Computed values

[GFN1-xTB (tight binding)] Ga6P4SbAs (Pm, No. 6), -3.6% biaxial strain in the (001) plane: strain energy per atom = 28.88 meV/atom, average in-plane normal stress (+ tensile, − compressive) = -5.754 GPa
[r²SCAN] Pb3GeSn2 (P3m1), at 6 GPa: cell volume per atom = 32.2 Å³/atom
[PBE+D3(BJ)] Al2AsSb (R3m), -1.5% biaxial strain in the (0001) plane (remark: without LO-TO splitting): highest-frequency Γ mode without LO–TO splitting = 368 cm⁻¹
[rev-vdW-DF2] sodium lanthanum hafnium oxide NaLaHf2O6 (I-42m, No. 121): directional harmonic mean hole mass ⟨1/m_h*⟩⁻¹ = 1.233 m0